Formula; Symmetry; Case; Method; Remark; Result
Ba3Sn2P4 (barium tin phosphide); P2_1/c; Ge atom occupying a P lattice site, at (0.47, 0.07, 0.28), Wyckoff 4e, for the growth condition that minimizes the defect's E_f; r²SCAN+rVV10 with HSE06 band edges; -; "defect formation energy at the valence band maximum (q = +1) 0.73 eV; defect formation energy at the valence band maximum (q = 0) 0.92 eV; defect formation energy at the valence band maximum (q = -1) 1.55 eV"
La5Gd3O12 (lanthanum gadolinium oxide); P1; (01-1) surface plane, O-terminated, with LaO2 beneath, from the bulk band edges; HSE; -; electron affinity χ 0.1 eV
Mn2Ir intermetallic; Cmcm; (001) surface plane, Mn2Ir-terminated, with Mn2Ir beneath; r²SCAN; -; workfunction 4.3 eV
chalcopyrite In0.5Al0.5As; -; Al interstitial, at the defect's most favorable μ limit; r²SCAN+rVV10 with HSE06 band edges; -; "defect formation energy at the valence band maximum (q = +3) 0.74 eV; defect formation energy at the valence band maximum (q = +2) 1.44 eV; defect formation energy at the valence band maximum (q = +1) 2.40 eV; defect formation energy at the valence band maximum (q = 0) 3.94 eV; defect formation energy at the valence band maximum (q = -2) 7.82 eV"
ScPtZn2 intermetallic; Pmmn; (001) surface plane, terminated by 2 Zn, with Pt beneath; r²SCAN; -; directionally averaged tensile surface stress 2.8 N/m
BaSn3; P63/mmc; (10-11) surface, ending in 2 Sn over Ba; r²SCAN; -; directionally averaged tensile surface stress 0.6 N/m
Rb3Au7 intermetallic; Cmmm; (010) surface plane, terminated by half a plane of Au, with Rb beneath; r²SCAN; -; surface energy γ 0.5 J m⁻²
rock salt MgSe; Fm-3m; F atom occupying a Se lattice site, at the defect's most favorable μ limit; r²SCAN with HSE06 band edges; -; energy of defect formation with the Fermi level at the gap centre 0.42 eV
Ba3FeN3 (barium iron nitride); P6_3/m; (10-10) surface plane, Ba-terminated, with N beneath, from the bulk band edges; r²SCAN; -; electron affinity χ 1.7 eV
ThP7 (thorium phosphide); P2_12_12_1; (010) surface plane, P-terminated, with half a plane of P and 3 P beneath; r²SCAN; -; workfunction 5.1 eV
SiC; -; diffusion of interstitial Pt, 3C, q=+2; r²SCAN; this method missed its lab check; 3D migration barrier 2.33 eV
Al2Si2O7; C2/m; Al-on-Si antisite defect; r²SCAN with HSE06 band edges; The perfect crystal gains by a distortion that a defect or a carrier set off in another calculation, so it is probably unstable at 0 K, and these numbers are for the undistorted form; "E_ZPL (electron capture, initial charge 0) 5.32 eV; reorganisation energy λ for electron capture by a centre of charge 0 1.40 eV; ⟨ħω⟩ (e⁻ capture, initial q = 0) 77 meV; classical CC-diagram barrier to nonradiative electron trapping by a defect of charge 0 2.76 eV; photoluminescence peak energy for radiative recombination of a conduction-band electron with the defect in charge state 0 3.92 eV; full width at half maximum of the emission band at 300 K for electron capture at charge 0 0.81 eV"
Ba2Cu2O3 (barium copper oxide); C2/m; neutral Cu vacancy, Cu-rich chemical potentials; r²SCAN; -; "formation energy without structural relaxation 2.02 eV; net magnetic moment change Δμ 1 μ_B"
BaMgMnF7 (barium magnesium manganese fluoride); P2_1/c; (010) surface plane, F-terminated, with F (out of 3 F), 2 F (out of 3 F) and Mg beneath; r²SCAN+U; -; directionally averaged tensile surface stress 0.4 N/m
ordered Hf0.75Zr0.25O2; P-1; Zr interstitial; HSE; -; "transition level (+4/+3) above Ev 3.03 eV; transition level (+4/+3) below Ec 2.48 eV; triple donor level (+3/+2) above Ev 3.66 eV; triple donor level (+3/+2) below Ec 1.85 eV; double donor level (+2/+1) above Ev 4.12 eV; double donor level (+2/+1) below Ec 1.39 eV"
enargite (Cu3AsS4); -; Mo atom occupying an As lattice site, at the defect's most favorable μ limit; r²SCAN with HSE06 band edges; further charges may be stable; defect formation energy at the valence band maximum (q = +1) 0.10 eV
MgMnGe; P4/nmm; neutral Mg vacancy, Mg-rich; r²SCAN; -; ΔEf 1.7 eV
HfSe3 (hafnium selenide); P2_1/m; (001) surface plane, terminated by 2 Se, with Hf beneath, from the bulk band edges; HSE; -; ionization potential 5.8 eV
Ag2Ga2TeSe3; C2; Sr atom occupying an Ag lattice site, at the defect's most favorable μ limit; r²SCAN+rVV10 with HSE06 band edges; -; energy of defect formation with the Fermi level at the gap centre 1.39 eV
ordered Mg0.5Cd0.5Te; R3m; Te vacancy, 3a site (0, 0, 0.88), most favorable growth conditions for the defect; r²SCAN+rVV10 with HSE06 band edges; -; energy of defect formation with the Fermi level at the gap centre 2.13 eV
Cu2ZnO4; Fd-3m; (100) surface, ending in 2 O over 2 Cu and, on the other side, ending in Zn over 2 O; r²SCAN; -; "average surface energy 1.27 J m⁻²; mean direction-averaged surface stress (tensile positive) 1.2 N/m"
Ce2Mo2C3 (cerium molybdenum carbide); C2/m; (001) surface plane, Ce-terminated, with C beneath; r²SCAN; -; workfunction 2.9 eV
Y2VO5 (yttrium vanadium oxide); C2/c; (001) surface plane, YO-terminated, with O beneath; r²SCAN+U; -; "Δz of surface O (positive away from the slab center) -0.08 Å; Δz of surface Y (positive away from the slab center) -0.30 Å"
UPd2Ga intermetallic; Pnma; (110) surface plane, PdGa-terminated, with UPd beneath; r²SCAN; -; "Δz of surface Ga (positive away from the slab center) -0.01 Å; Δz of surface Pd (positive away from the slab center) -0.34 Å"